Computed values

r2SCAN gives AuO4Ra2 (space group I4/mmm) a calculated band gap of 0.0 eV.
HSE06 predicts that GePtS (space group Pca21) (temperature: 300) has a lattice thermal conductivity (LTC) along the highest-LTC direction, HSE06-BTE, 300 K of 31.31 W/mK, a Tr(κL)/3 of the isotope-pure crystal at 300 K from the phonon Boltzmann equation with HSE06 of 28.65 W/mK, a four-phonon scattering fraction for heat-carrying phonons at 300 K (BTE, HSE06) of 3.0 %, a phonon mean free path at 50% cumulative lattice thermal conductivity at 300 K (BTE, HSE06) of 165.1 nm, a phonon thermal conductivity along a at 300 K from the BTE with HSE06 force constants of 27.78 W/mK and a bb component of the lattice thermal conductivity tensor at 300 K (BTE with HSE06 force constants) of 23.35 W/mK.
G₀W₀@r²SCAN gives NOP (space group Ima2) a smallest direct bandgap in single-shot GW (G₀W₀) with spin–orbit effects of 8.67 eV and a calculated energy difference between the lowest direct and fundamental quasiparticle gaps (G₀W₀ including spin–orbit coupling) of 0.43 eV.
r²SCAN+rVV10 gives PbPt2O4 (space group P-1) a mass density of 12.00 g cm⁻³, a cohesive energy of 4.72 eV atom⁻¹ and a DOS at EF of 0.32 per eV per atom.
Meep, on r²SCAN with the gap of HSE06 gives Ge2As2S7 (space group Fdd2) a wire-grid polarizer extinction ratio at 193 nm of 43.2 dB and an optical transmission through the wire-grid polarizer (WGP) at 193 nm of 27 %.
r2SCAN predicts that MgMoN4W (space group P2/m) (temperature: 300) has a lattice thermal conductivity along the c axis at 300 K (BTE, r2SCAN) of 31.00 W/mK and a r2SCAN isotope effect P = (κ_pure − κ_nat)/κ_nat on the lattice thermal conductivity at 300 K of 13.3 %.
r2SCAN gives GaVO4 (space group Cmcm) a mean atomic volume of 11 Å³/atom.
r2SCAN gives the (130) surface plane of Bi12GeO20 (space group I-4) a surface energy σ of 0.4 J m⁻².
r2SCAN gives Ga7Zn (space group Pm) a net magnetization of 0.0 μB/atom.
r²SCAN+rVV10 gives the (0001) surface plane of AsBiTe3 (space group R3m) a surface energy σ of 0.2 J m⁻².
a model fitted to full electron-phonon transport (PBEsol, on bands fitted to HSE06's, with spin-orbit coupling) gives wurtzite AlAs (space group P63mc) (carriers: holes) a p-type PF_max (averaged over directions, model fitted to full electron-phonon matrix elements) of 12 μW/(cm K²).
r2SCAN gives CdSb8Zn3 (space group C2) (temperature: 300) a lattice thermal conductivity along the c axis at 300 K (BTE, r2SCAN) of 3.54 W/mK.
r2SCAN predicts that Al2B3 (space group R-3m) has a formation energy of 0.0 eV atom⁻¹.
r2SCAN predicts that Ga3Mo2Se11W2 (space group C2) has an ε∞ (r2SCAN) of 9.76.
r2SCAN predicts that W5Mo4Re3C12 (space group P4/mmm) has a mean atomic volume of 12 Å³/atom.
AMSET without the carriers' screening of phonons (r²SCAN's bands fitted to HSE06's, with spin-orbit coupling) gives FeGeW (space group F-43m) (temperature: 900, bands: hse06, carriers: holes, doping: 19) a hole mobility at 900 K (AMSET) of 25 cm²/(V s), an AMSET hole mobility along the second-best axis at 900 K of 25 cm²/(V s), a POP share of the total hole scattering rate at 900 K (pure crystal) of 92 %, a polar optical phonon scattering rate of holes in the pure crystal at 900 K of 71.8 per ps, an AMSET-calculated mobility at 900 K for a hole concentration of 10¹⁹ cm⁻³ of 24 cm²/(V s) and a p-type conductivity at p = 10¹⁹ cm⁻³ and 900 K (AMSET) of 40 S/cm.